Calculated properties

- wurtzite AlN (P6_3mc), Ga_{Al}–Zn_{Al} center, q = +1, S = 1, approx. Cs point group: PBEsol on HSE06 geometries integrated spin density summed over all Al sites 0.05 electrons, integrated spin density summed over all Ga sites 0.00 electrons, integrated spin density summed over all N sites 1.84 electrons, integrated spin density summed over all Zn sites 0.11 electrons
- alpha-Al2O3 (R-3c), point defect Pb_{Al}, q = 0, S = 1/2, approximately C3 symmetry: DD-PBE0 on HSE06 geometries integrated spin density summed over all Al sites -0.01 electrons, integrated spin density summed over all O sites 0.66 electrons, integrated spin density summed over all Pb sites 0.35 electrons